Simulation summary

CdZnTe2 (Cm) was studied in PBEsol, where its unit-cell parameter a equals 7.654 Å, its b equals 4.425 Å, its c lattice constant equals 14.66 Å, its volumetric mass density equals 5.793 g/cm3, its mean nearest-neighbor separation equals 2.693 Å and its mean nearest-neighbour (NN) distance of tellurium for a coordination number of 4 equals 2.724 Å. A neutral La vacancy defect (Vac_La) in CaLaCo4 (F-43m) (24-atom supercell, elemental reference states) was studied in PBEsol, where its defect formation energy equals 2.25 eV. Within r2SCAN+D3(BJ), N replacing Se (N_Se) in 2Ha-TaSe2 (1 out of 16) (remark: doubtful: the cells may differ in a second way, such as a distortion that only some of them made, so their differences needn't come from the stated change) is found to have a density of states within about 0.4 eV of the Fermi energy of 0.580 states/eV per atom. Br replacing S (Br_S) (next to 1 Pd and 2 Sn) in PdSnS4 (C2/m) (1 out of 36) was studied in sX-LDA, where its computed energy of the lowest unoccupied state relative to the highest occupied state equals 0.741 eV, its net μ_spin per cell equals 1 μB and its largest atomic spin magnetic moment equals 0.371 μB. Within HSE06, Li2MgZrSe2S2 (P2/m) (remark: doubtful: it includes the strain energy of another functional's geometry) is found to have an energy relative to the composition-weighted average of Li2MgZrSe4 and Li2MgZrS4 in their P2/m forms of 20.40 meV per atom. A neutral Al vacancy (site 6 of 9) in PtNiAl3 (P3m1) (45-atom cell) was studied in HSE06, where its density of states within about 0.4 eV of the Fermi energy equals 0.224 states/eV per atom. Ag replacing In (Ag_In) (12-fold site) in In2Au2Sn3 (I4mm) (1 out of 10) was studied in WC, where its density of states within about 0.4 eV of the Fermi energy equals 0.383 states/eV per atom. Au8Al (C2/m) was studied in HSE06 (remark: doubtful: it includes the strain energy of another functional's geometry), where its formation enthalpy equals -0.10 eV atom⁻¹. A (10-10) slab of Fr3OI (P6_3/mmc) (14.1-Å-thick slab) was studied in r²SCAN, where its ionisation energy equals 3.26 eV. Within PBEsol, a (110) slab of Sc3Pd2Zn (P4/mmm) (9.3-Å-thick slab) is found to have a surface formation energy of 1.39 J/m2. S replacing P (S_P) in BaV2P2 (I4/mmm) (1 out of 10) was studied in PBEsol, where its density of states within about 0.4 eV of the Fermi energy equals 0.634 states/eV per atom. Within BEEF-vdW, NaSr3Sb2H (Immm) (remark: doubtful: it includes the strain energy of another functional's geometry) is found to have a formation enthalpy of -0.87 eV atom⁻¹. Within MACE-MPA-0 (machine-learned potential), the (101) surface of NbMo4Cr (P4/mmm) (11.8 Å film) is found to have a surface formation energy of 2.96 J/m2. Y replacing Hf (Y_Hf) (6-fold site) in Hf3Ni4Si4 (Immm) (1 out of 9) was studied in HISS, where its density of states within about 0.4 eV of the Fermi energy equals 0.262 states/eV per atom. Within BEEF-vdW, a (110) slab of inverse Heusler Fe2CoSi (F-43m) (7.8-Å-thick slab) is found to have a work function of 5.03 eV. Ni replacing Cu (Ni_Cu) in Cu2CdSnSe3Te (Cm) (12.5% Ni-doped) was studied in r²SCAN, where its unit-cell parameter a equals 8.435 Å, its b equals 8.389 Å, its c lattice constant equals 7.188 Å, its average nearest-neighbor distance at the 4-coordinate dopant site equals 2.438 Å and its ΔV_atom/V_atom equals -0.115 %.